According to RPBE-D3//r2SCAN+rVV10, hexafluoroacetylacetone (enol) adsorbed on amorphous SiO2 with 4.1 OH per nm² (molecular adsorption, coverage 0.69 nm⁻²) (remark: the same calculation in r2SCAN+rVV10 missed its lab check; one small patch, and a learned potential made the glass; the surface is metastable, as it has a lower form) has an E_slab+ads − E_slab − E_ads,free of -0.76 eV.
At the transition-state theory on r2SCAN+rVV10 with PBEsol's prefactor level, one adsorbed Rh atom at an A-type step (square microfacet) of Rh(111) with an alternating Rh–Ti step edge (remark: this method missed its lab check on barriers; the program warned about an electronic state; the slab's magnetism may be an artefact; the added element's arrangement is assumed) shows a hopping rate per path along the step edge, at its foot, at 25 °C of 0.015 s⁻¹, a hopping rate per path along the step edge, at its foot, at 100 °C of 12 s⁻¹, a hopping rate per path along the step edge, at its foot, at 250 °C of 23000 s⁻¹ and a hopping rate per path along the step edge, at its foot, at 400 °C of 1.6e+06 s⁻¹.
At the RPBE at r2SCAN's lattice level, Al on Hf's site next to Si on Hf's site in monoclinic HfO2 (P21/c) (charge -1, C1 symmetry, local vibrational mode: the 2nd highest of 3) (remark: its lab check passed, but had no case like this) shows a harmonic frequency of 849 cm⁻¹.
At the DFT (r2SCAN) level, an O atom (bonded to 3 In and 1 Ga at 1.95 to 2.62 Å) in low-density amorphous structure of InGaZnO4 at 4.75 grams per cubic centimetre (melt-quench model no. 5, without defects) (remark: such values missed their lab check; a learned potential made the glass) shows a ¹⁷O C_Q of -3.67 MHz and an EFG tensor asymmetry of 0.74.
At the DD-RSH-CAM level, a Cr_i center in 4H-CSi (P63mc) (remark: a lower state may be missing; this method missed its lab check) shows a max. stable charge state q of 3 e.
At the RPBE ΔSCF on r2SCAN+rVV10 geometries level, a surface Ir atom (bonded to 9 Ir, and to C and Co of the adsorbate; level with the adsorbate-free surface's top heavy atom) beside intact adsorbed CoCp(CO)2 on clean Ir(111) (areal coverage of 0.98 per square nanometer) (remark: its lab check passed, but had no case like this; partly dissociated, with a bond stretched by over 18%; at best metastable, as a reacted form is lower) shows an Ir 4f7/2 core-level binding energy (CLBE, Fermi-level reference, aligned to one measured peak) of 60.62 eV and an Ir 4f7/2 core-level shift with respect to the substrate line of -0.19 eV.
According to r2SCAN+rVV10, the noncentrosymmetric orthorhombic Pca2₁ polymorph of ZrO2 ((011)-oriented film, +1% biaxial strain) has a cell volume per cation of 34.29 Å³, a mean polar shift of the anions from ideal fluorite positions of 0.280 angstrom and a σ∥ (mean in-plane stress, tensile positive) of 3.4 GPa.
According to RPBE, an ordered alloy formed by replacing 1 out of every 8 N atoms with S in AlN (P63mc) (B4 parent lattice, cell formula Al8N7S, cell symmetry P3m1, total charge 0, tensile axis [0001], uniaxial stress conditions) (remark: not checked against measurements; earlier instabilities weren't tested) has an ideal tensile strength σ_ideal at the first Cauchy stress maximum of 24.9 GPa, an ε_eng at peak tensile stress of 11.2 % and a relative change in ideal tensile strength (ITS) compared with the undoped material of -29.8 %.
At the optB88-vdW//rev-vdW-DF2 level, a (130)-oriented surface of Si2Zr (Cmcm) (outer planes as cut: Si/Si/ZrSi/Si at depths of 0.0/1.5/1.7/2.7 Å, axes: 3.7 × 14.8 × 3.7 Å) (remark: not checked against measurements; the surface reconstructs far from this termination) shows a workfunction of 4.47 eV. Experimentally, Si2Zr (Cmcm) has a work function of 4.1 eV.
According to RPBE on rescaled r2SCAN geometries, an unsupported (100) film with a thickness of 0.95 nm, made of Mo (Im-3m) (6-monolayer film, J ∥ [001], 300 K) (remark: not checked against measurements) has a width-normalized ballistic conductance at ΔEF = -0.2 eV of 14.4 G₀/nm, a width-normalized ballistic conductance at ΔEF = -0.1 eV of 13.9 G₀/nm, a width-normalized ballistic conductance at ΔEF = +0.1 eV of 11.0 G₀/nm and a width-normalized ballistic conductance at ΔEF = +0.2 eV of 9.06 G₀/nm.
According to detailed balance with unit sticking on optB88-vdW//rev-vdW-DF2, HCHO* on Si-terminated C54-TiSi2(111) (remark: the same calculation in rev-vdW-DF2 missed its lab check on binding energies) has a log10 k_des (s⁻¹) at 200 °C of 2.1, a log10 k_des (s⁻¹) at 300 °C of 4.7 and a log10 k_des (s⁻¹) at 400 °C of 6.5.
At the PBEsol on r2SCAN+rVV10 geometries level, Al in place of Zr at the 180° domain wall on (100) in polar orthorhombic (Pca21) ZrO2 (with the tetragonal pattern reversed and the polar layers in register, charge -1, defect at (0, 0, 0) of the non-polar parent's cell, one defect per 51 Å² of wall) (remark: not checked against measurements; the wall slides freely from some places; the wall is held partway through a step, so it depends on the defects' spacing; uncorrected for its images' field, which can attract the wall) shows a defect–domain-wall binding energy (positive = attractive) of 0.234 eV.
According to PBE0-D3(BJ), gaseous MoF5(NEt2) has a d_min(Mo-F), central atom to ligand of 1.845 angstrom, a longest Mo–F distance from central atom to ligand of 1.863 angstrom, a Mo-N bond length (central atom to ligand) of 1.906 angstrom, an intrinsic atomic orbital charge on the central Mo of 2.17 e and a q_Bader(Mo), central atom of 3.10 e.
According to transition-state theory on optB88-vdW//r2SCAN+rVV10, the reaction RuO4 → RuO3* + O* at a full inhibitor layer of isopropanol (bound by iPrOH → C3H7O* + ½ H2; 3.8 per nm²) on clean Ru(0001) (10 Pa gas pressure, 1.57 nm² cell) (remark: not checked against measurements; an upper limit; the inhibitors move aside, over an unknown barrier; with estimated vibrations) has a log10 of the probability of reaction per gas-surface collision at 250 °C of 0.0.
At the HSE06 + Boltzmann transport with a constant relaxation time level, LaPt (Cmcm) (r2SCAN structure, axes a < c < b) (remark: the same calculation in r2SCAN missed its lab check on Hall coefficients for a constant mean free path) shows an ordinary Hall coefficient R0 at 295 K in a weak field parallel to a (negative for electron-like carriers) of -0.587 ×10⁻¹⁰ m³/C, an ordinary low-field Hall coefficient RH for B ∥ b at 295 K (negative for electrons) of -0.793 ×10⁻¹⁰ m³/C, a RH (ordinary, B → 0, B ∥ c, T = 295 K, negative if electron-like) of -0.371 ×10⁻¹⁰ m³/C and an orientation-averaged normal Hall coefficient at 295 K (low field, negative for n-type conduction) of -0.584 ×10⁻¹⁰ m³/C.
At the rev-vdW-DF2 level, Br2 on the bare TiN(100) surface (coverage 0.86 per nm², reacted: split into 2 × Br (on Ti), 1 Br-Br bond opened) (remark: the same calculation in r2SCAN+rVV10 missed its lab check) shows a ΔE_ads, reactive, from the gas phase (exothermic < 0) of -4.35 eV.
At the HISS level, an O vacancy with added H near the interface of amorphous SiO2 on amorphous InGaZnO4 (model 2) (1.7 Å into the amorphous SiO2 from interface 1) (remark: one site in one model; a metastable level in HSE06; the passivant doesn't stay bonded at the defect; includes a wider rearrangement of the stack; an unsure charge correction; the same calculation in HSE06 missed its lab check) shows an Et − Ev (+3/+2), a-InGaZnO4 of 3.15 eV.
According to DFT (r2SCAN), interstitial O in α-Al2O3 (R-3c) (charge 0) has an O Bader charge averaged over 2 atoms located 2.4 Å from the center of the defect of -1.67 e, a net Bader charge of one oxygen atom located 2.5 Å from the centre of the defect of -1.67 e, a net Bader charge of one aluminum atom located 2.5 Å from the centre of the defect of 2.51 e, an O Bader charge averaged over 2 atoms located 2.6 Å from the center of the defect of -1.67 e, a net Bader charge of one aluminum atom located 2.7 Å from the centre of the defect of 2.51 e and a net Bader charge of one aluminum atom located 2.8 Å from the centre of the defect of 2.51 e.
At the r2SCAN-D4//ωB97X-D3(BJ) level, gaseous SiH3(OPh) (name: (phenoxy)silane) (remark: not checked against measurements; the ion is at best metastable) shows an adiabatic electron affinity Eea of -0.45 eV and a VDE of the anion of 1.49 eV.
According to scalar-relativistic CCSD(T), an isolated neutral He–S atom pair (lowest-lying state found, classical elastic scattering, repulsive part of the interaction, vs. relative kinetic energy) (remark: not checked against measurements) has a diffusion cross section at 100 eV of 1.08 Å², a diffusion cross section at 300 eV of 0.519 Å², a diffusion cross section at 1000 eV of 0.166 Å² and a diffusion cross section at 3000 eV of 0.0478 Å².
At the LAK on r2SCAN geometries level, a Zn atom (neighbours O at 1.92, 1.95 and 1.99 Å; H at 1.61 Å; nearest metal Zn at 2.50 Å; 1.61 Å from the defect) at an O vacancy holding one H (charge +1; as H on metal; the missing O was bonded to 1 In and 3 Zn; nearest metals Zn at 1.7 Å, In at 2.1 Å, Zn at 2.2 Å, Zn at 2.5 Å and Zn at 3.1 Å) in amorphous In-Zn-O with In:Zn = 1:3 (remark: such values missed their lab check; a learned potential made the glass) shows a ⁶⁷Zn NMR quadrupolar coupling parameter C_Q of 14.5 MHz and an EFG tensor asymmetry of 0.70.
According to HSE06 ΔSCF on r2SCAN geometries, an O atom (neighbours Ga at 1.96 Å (which has 5 O), Ga at 2.02 Å (5 O), In at 2.14 Å (5 O), Ga at 2.24 Å (6 O)) in amorphous In-Ga-O with In:Ga = 1:2 (melt-quench model no. 1, without defects) (remark: not checked against measurements; a learned potential made the glass) has an O 1s binding energy relative to the average for oxygen in the defect-free film of 0.48 eV.
At the DFT (PBEsol) level, the band of the rock of SiH2 bonded to Si (mixed with the wag of SiH2 bonded to Si; one mode per cell) at the reacting site after the step Si2H6(g) → Si2H5* + H* (at the two atoms of one dimer (bare Si and bare Si)) on clean Si(001)-2×1 (2.4 nm² cell) (remark: the product may have lower forms) shows a harmonic vibrational frequency of 502 cm⁻¹.
At the optB88-vdW//rev-vdW-DF2 level, Ta(NH2)(HI)I2* decomposition to Ta(NH2)I2* and HI* over the N-terminated (10-11) facet of epsilon-TaN (remark: the same calculation in rev-vdW-DF2 missed its lab check; the saddle is mainly another motion than the bond's breaking; further bonds break past the saddle) shows a forward barrier Ea,fwd, referenced to the adsorbed reactant of 0.07 eV.
At the optB86b-vdW on r2SCAN geometries level, an Au_W center in NW (Pm-3m) (element-rich limits at μi = μi(pure element) or where a vacancy formation energy reaches zero, other compounds neglected) (remark: not checked against measurements) shows an Au impurity formation energy in the W-rich limit, referenced to bulk Au of 5.10 eV and an Au impurity formation energy in the N-rich limit, referenced to bulk Au of 4.02 eV.
According to transition-state theory on r2SCAN+rVV10, the reaction Hf(NMe2)4 → C8H23HfN4* + H* (by C-H scission; Hf(NMe2)4 = tetrakis(dimethylamido)hafnium) at a full inhibitor layer of thiophene (bound by thiophene → C4H3S* + ½ H2; 4.7 per nm²), less one molecule per cell, on clean Cu(111) (10 Pa gas pressure, 1.48 nm² cell) (remark: not checked against measurements; a product has no bond to the surface, and might desorb; with estimated vibrations) has a log10(k_rev/s⁻¹) at 250 °C of 9.8.
According to LDA on rescaled PBEsol geometries, a (320)-oriented surface of AlRu (Pm-3m) (off-axis (110), non-reconstructed, step termination of second-lowest PBEsol energy at midpoint μ, min. coordination 8 at Ru, Al deficiency of 0.5 atoms/period after accounting for bulk and terraces) (remark: not checked against measurements) has a workfunction of 4.85 eV.
At the CCSD(T)//ωB97X-D3(BJ) level, the Ta⁺ + Br⁻ ion-pair channel in gas-phase electron–TaBr collisions (remark: not checked against measurements; includes a large, rough spin-orbit shift; a ground state's spin is unsure; an atom's spin-orbit lowering may be too small) shows a thermochemical threshold at 0 K of 7.94 eV.
According to DFT (r2SCAN), an O atom (bonded to 1 In, 1 Ga and 1 Zn; 3.04 Å from the defect) at an O vacancy (charge +2; the missing O was bonded to 1 Ga and 3 Zn; nearest metals Zn at 2.2 Å, Zn at 2.4 Å, Ga at 2.7 Å, Zn at 2.9 Å and In at 3.5 Å) in amorphous In-Ga-Zn-O (In:Ga:Zn = 1:2:1) (remark: not checked against measurements; a learned potential made the glass; without the cell's charged background, about 0.2 eV higher per unit of positive charge; with the core hole its sign may differ) has an O 1s binding energy shift in the initial-state approximation, relative to the O mean in the pristine film of 0.02 eV and an initial-state chemical shift of the O 1s XPS binding energy from the same atom's defect-free value of -0.12 eV.
At the binary-encounter-Bethe (BEB) theory on Hartree-Fock orbitals with an ωB97M-V threshold level, gaseous GaH3(AsH3) (name: (arsine)trihydridogallium) (remark: not checked against measurements) shows a total ionization cross section at an incident electron energy of 100 eV of 8.88 Å², a total ionization cross section at an incident electron energy of 200 eV of 6.80 Å², a total ionization cross section at an incident electron energy of 500 eV of 4.02 Å² and a total ionization cross section at an incident electron energy of 1000 eV of 2.48 Å².
At the r2SCAN+rVV10 level, a Ti_Mo center in 2H-MoTe2 shows a d_min(Ti–Te), q = -1 of 2.73 angstrom and a magnitude of the Ti displacement from its lattice site for defect charge -1 of 0.02 angstrom.
At the HSE06 on r2SCAN geometries level, a Ga atom (neighbours O at 1.85, 1.86 and 1.91 Å; nearest metal Zn at 3.07 Å; 1.67 Å from the defect) with the most spin in its sphere at an O vacancy (charge +1; the missing O was bonded to 1 Ga and 2 Zn; nearest metals Ga at 1.7 Å, Zn at 2.0 Å, Zn at 2.1 Å, Zn at 3.0 Å and Ga at 3.5 Å) in amorphous In-Ga-Zn-O (In:Ga:Zn = 2:1:3) (remark: not checked against measurements; a learned potential made the glass; this method's Ga and In couplings were 30 to 70% too small in two measured radicals; the isotropic part lacks core polarization; this form is never the stable one in HSE06) shows an A_iso(⁶⁹Ga) of 2040 MHz, a ⁶⁹Ga hyperfine tensor principal component with the smallest absolute value of 1968 MHz, an intermediate-magnitude principal value of the ⁶⁹Ga hyperfine tensor of 1970 MHz and a largest-magnitude ⁶⁹Ga A-tensor principal component of 2182 MHz.